DFT results

[LDA] Pb2CdSnTe4 (P2/m, monoclinic), substitutional As impurity at the Te site (next to 1 Cd, 3 Pb and 2 Sn), doped with 12.5% arsenic: computed highest occupied to lowest unoccupied eigenvalue gap = 0.000 eV
[LDA] Ga7N2P2As3 (P1, triclinic), substitutional C impurity at the N site (site 2 of 2), substitution level 1/4: computed highest occupied to lowest unoccupied eigenvalue gap = 0.000 eV
[mBEEF] stannite-type Cu2CdGeTe4, substitutional Pt impurity at the Cu site, substitution level 1/8: computed highest occupied to lowest unoccupied eigenvalue gap = 0.000 eV
[r2SCAN+rVV10+SOC] Ga5SnP2As2Sb2 (P1, triclinic), dopants close together: computed highest occupied to lowest unoccupied eigenvalue gap = 0.000 eV